## MoO2Cl2 adsorbed on hydroxylated m-ZrO2(-111), 4.5 bridging OH nm⁻², coverage 0.75 per nm², intact
r2SCAN+rVV10 results
remark: a bond of the surface opens
shortest Cl-Zr bond length between adsorbate and surface: 2.89 angstrom
shortest O-Zr bond length between adsorbate and surface: 2.24 angstrom
shortest Mo-O bond length between adsorbate and surface: 2.00 angstrom
shortest O-H···O hydrogen bond length, from surface H to acceptor O: 1.90 angstrom
largest Mo-Cl bond length change, adsorbed minus free molecule: 0.320 angstrom
largest Mo-O bond length change, adsorbed minus free molecule: 0.080 angstrom